Calculated properties

Formula  Space group  System  Method  Remark  Result
silver hexafluorotitanate  #136  Ti-site Nb (NbTi)  r²SCAN with HSE06 band edges  further charges may be stable  unpaired electrons (charge +1) 0.00; unpaired electrons (charge 0) 1
NaCl-type calcium selenide  -  interstitial Se (Seᵢ)  r²SCAN+rVV10 with HSE06 band edges  -  transition level above valence band (+1/0) 0.31 eV; transition level below conduction band (+1/0) 2.65 eV
AgPdAuF6  P42nm  (110) surface, ending in F over 2 F, from the bulk band edges  DFT-r2SCAN  -  electron affinity 6.72 eV
calcium scandate  #227  interstitial Ca (Caᵢ), under the most favorable growth conditions for the defect  r²SCAN with HSE06 band edges  further charges may be stable  formation energy with Fermi level at valence band top (charge +2) -6.79 eV
Ba₃Er₂Cu₂PtO₁₀ (100) surface  #12  top layer ErO₂, then O  DFT-r2SCAN  4f levels left out  calculated gap at face 0.99 eV
baddeleyite (zirconium oxide)  -  O-site C (CO), Wyckoff position 4e (0.43, 0.17, 0.66), at the chemical potential limit most favorable to the defect  r²SCAN with HSE06 band edges  further charges may be stable  formation energy with Fermi level at valence band top (charge -2) 10.96 eV
β-silver aluminum oxide  -  Al-site Mn (MnAl)  r²SCAN with HSE06 band edges  further charges may be stable  transition level above valence band (+2/+1) 0.65 eV; transition level below conduction band (+2/+1) 1.74 eV; transition level above valence band (+1/0) 1.54 eV; transition level below conduction band (+1/0) 0.84 eV
MgInAlF₆ (0001) surface  #149  top layer a half layer of In, then 3 F  DFT-r2SCAN  -  surface energy 0.10 J/m²
MgMn(CO₃)₂ (101̄4) surface  #148  top layer O, then O and MgMnC₂O₂, from the bulk band edges  DFT-HSE06  -  electron affinity 1.58 eV
LTO La₂NiO₄  -  neutral Ni vacancy (VNi), Ni-rich conditions  r²SCAN+U  -  formation energy 2.62 eV
HoAl3(BO3)4  R32  interstitial H  DFT-HSE06  further charges may be stable; 4f levels left out  transition level above valence band (+1/-1) 4.56 eV; transition level below conduction band (+1/-1) 2.97 eV
Na₂PbI₄  #65  interstitial I (Iᵢ)  DFT-HSE06  -  transition level above valence band (+1/0) 1.33 eV; transition level below conduction band (+1/0) 2.24 eV; transition level above valence band (0/-1) 2.22 eV; transition level below conduction band (0/-1) 1.34 eV
NiCu  Pmmn  (001) surface, ending in Cu over Ni  DFT-r2SCAN  -  tensile surface stress averaged over directions 2.6 N/m
HZO  #7  Hf-site Y next to Zr-site Y (YHf–YZr), ordered alloy  DFT-r2SCAN  the host may rearrange around Y_Hf–Y_Zr(+1)  transition level above valence band (+1/0) -0.01 eV
aluminum nitride  -  interstitial H next to interstitial H (Hᵢ–Hᵢ)  PBE0  -  binding energy (positive if they attract) (H_i(+1) + H_i(+1) → H_i–H_i(+2)) -0.28 eV; binding energy (positive if they attract) (H_i(-1) + H_i(+1) → H_i–H_i(0)) 1.60 eV; binding energy (positive if they attract) (H_i(-1) + H_i(-1) → H_i–H_i(-2)) -0.36 eV
lanthanum niobate  #88  O-site N (NO)  DFT-HSE06  further charges may be stable  transition level above valence band (+3/+2) 1.55 eV; transition level below conduction band (+3/+2) 4.23 eV; transition level above valence band (+2/+1) 2.00 eV; transition level below conduction band (+2/+1) 3.78 eV; transition level above valence band (+1/-1) 2.11 eV; transition level below conduction band (+1/-1) 3.67 eV
4H-silicon carbide  -  C-site B next to Si-site Be (BC–BeSi)  DFT-HSE06  B_C–Be_Si can rearrange into a lower defect; shallow levels aren't counted  lowest stable charge -3 e
Mo₆Co₆C  #227  neutral Co vacancy (VCo), Wyckoff 32e, x = 0.21, y = 0.21, z = 0.21, cobalt-rich growth conditions  DFT-r2SCAN  -  formation energy 1.59 eV
Sb2S6O21  P-1  O vacancy, site 2i at 0.38 0.09 0.09  DD-RSH-CAM  -  transition level above valence band (+2/0) 3.11 eV; transition level below conduction band (+2/0) 4.92 eV
Ag₃CrF₇ (001) surface  #8  top layer 2 F, then F  DFT-r2SCAN  -  work function 7.11 eV
C₁₀H₈CoN₂S₂ (111̄) surface  #15  top layer H (out of CoH), then C, N, H (out of CH), C, a half layer of C, H, C (out of CH), C, C₄H₄S₂, CN, H, Co (out of CoH) and CoH, from the bulk band edges  r²SCAN+rVV10  -  electron affinity 4.21 eV
copper zinc tin sulfide  #121  Sn-site Sb (SbSn)  r²SCAN with HSE06 band edges  -  unpaired electrons (charge +1) 0.00; unpaired electrons (charge 0) 1; unpaired electrons (charge -1) 0.00
RbPrTe₄ (001) surface  #125  top layer a half layer of Rb, then 2 Te  r²SCAN+rVV10  The ionisation energy lies outside the usual range, so it may be wrong; 4f levels left out  tensile surface stress averaged over directions -0.1 N/m
Ga₂GeS (101) surface  #122  top layer a half layer of Ga, then Ge, Ga and Ge, from the bulk band edges  DFT-HSE06  -  electron affinity 3.54 eV
Cu₂MoSe₄  #111  interstitial Mo (Moᵢ)  r²SCAN+rVV10 with HSE06 band edges  -  emission width at 300 K (hole capture at charge 0) 0.17 eV
Hf3TiSi4  Pm  (001) surface, ending in half a plane of Si over Si and Hf  DFT-r2SCAN  -  work function 4.74 eV
AgCuInGaTe4  I-4  (001) surface, ending in half a plane of CuIn over 2 Te, from the bulk band edges  DFT-HSE06  -  electron affinity 3.93 eV
GaCrTeO₆ (100) surface  #102  top layer 3 O, then GaCrTe  r²SCAN+U  -  moment within spheres of topmost atoms (Cr) 2.25 μB
TaH2  Fm-3m  (111) surface, ending in H over Ta  DFT-r2SCAN  -  tensile surface stress averaged over directions 4.1 N/m
Heusler LuPd₂In (111) surface  #225  top layer Pd, then Lu  DFT-r2SCAN  -  work function 3.95 eV
zinc-blende InP  F-43m  Sn on In's site next to Zn on In's site  DFT-HSE06  -  net spin moment (charge 0) 0 μB
BaSi(PO₄)₂  #12  O-site Cl (ClO), on the 4i (0.32, 0, 0.88) site  r²SCAN with HSE06 band edges  -  zero phonon line (hole capture at charge -1) 3.96 eV; relaxation energy (hole capture at charge -1) 1.86 eV; mean phonon energy (hole capture at charge -1) 66 meV; lower bound on the Huang Rhys factor (hole capture at charge -1) 28.2; classical barrier to nonradiative capture (hole capture at charge -1) 0.59 eV; emission peak if radiative (hole capture at charge -1) 2.10 eV